Computed values

Within r2SCAN meta-GGA, interstitial Cl in amorphous In-Ga-Zn-O with an In:Ga:Zn atomic ratio of 2:3:1 (charge -1, as a chloride ion, with Cl bonded to In at 2.57 Å, In at 2.65 Å, In at 2.76 Å) (remark: a learned potential made the glass) is found to have a highest harmonic wavenumber of the defect's atoms, with the host held of 247 cm-1 and a Bader charge of that Cl of -0.65 e.
Within r2SCAN meta-GGA, Cl on O's site in amorphous In-Ga-Zn oxide (In:Ga:Zn = 5:1:6) (charge -1, as a chloride ion, with two electrons trapped near it, with Cl bonded to Zn at 2.36 Å, In at 2.64 Å) (remark: a learned potential made the glass; the ion has left its site, so it's more like an interstitial near a neutral vacancy; in a larger cell the conduction band may take its electrons) is found to have a highest harmonic wavenumber of the defect's atoms, with the host held of 244 cm-1 and a Bader charge of that Cl of -0.69 e.
Within r2SCAN meta-GGA, the Cl_O defect in melt-quenched amorphous InGaZnO4 (quench rate: 270 K/ps) (charge +1, as a chloride ion, with Cl bonded to Zn at 2.41 Å, In at 2.50 Å, Zn at 2.60 Å) (remark: a learned potential made the glass) is found to have a highest harmonic wavenumber of the defect's atoms, with the host held of 279 cm-1 and a Bader charge of that Cl of -0.61 e.